Calculated properties

* glassy (HfO₂)₀.₇₅(Ta₂O₅)₀.₂₅: DFT (r2SCAN) (remark: a learned potential made the glass) static dielectric constant 17.736
* glassy Sb₃₄P₁₄Te₅₂: DFT (r2SCAN) (remark: a learned potential made the glass) static dielectric constant 43.884
* amorphous Hf46Zr36Al18 oxynitride with 13% N: DFT (r2SCAN) (remark: a learned potential made the glass) static dielectric constant 20.673
* glassy (ZnO)₀.₄₆(SnO₂)₀.₃₅(MgO)₀.₁₉: DFT (r2SCAN) (remark: a learned potential made the glass) static dielectric constant 13.960
* amorphous Al58Si29B13 oxide: DFT (r2SCAN) (remark: a learned potential made the glass) static dielectric constant 6.151
* amorphous Hf48Nb31Zr21 oxide: DFT (r2SCAN) (remark: a learned potential made the glass) static dielectric constant 20.111
* amorphous Ge20S68Te12: DFT (r2SCAN) (remark: a learned potential made the glass) static dielectric constant 7.366
* glassy (In₂O₃)₀.₄₃(SnO₂)₀.₄₃₈(Ga₂O₃)₀.₁₃₃: DFT (r2SCAN) (remark: a learned potential made the glass) static dielectric constant 16.233
* a-HfO<sub>2</sub>-Al<sub>2</sub>O<sub>3</sub>-Ta<sub>2</sub>O<sub>5</sub> (molar ratio 67.5:21.9:10.6): DFT (r2SCAN) (remark: a learned potential made the glass) static dielectric constant 15.614
* glassy Si₅₇N₂₈H₁₅ (at.%, mass density 2.643 g cm⁻³): DFT (r2SCAN) (remark: a learned potential made the glass) static dielectric constant 12.830
* amorphous La48Ba24Al17Ti11 oxide: DFT (r2SCAN) (remark: a learned potential made the glass) static dielectric constant 19.383
* amorphous As30Ge26Te44: DFT (r2SCAN) (remark: a learned potential made the glass) static dielectric constant 22.659